{"compound": "Ni at a (10-11)[1-210] STGB in hcp Ru", "system": "dopant on Ru site, 2.53 dopant atoms/nm²", "method": "r2SCAN", "minimum Ni-Ru internuclear distance [Å]": 2.51, "Bader charge on the nickel solute [e]": -0.02, "additional expansion perpendicular to the boundary plane vs. the clean boundary [Å]": -0.05}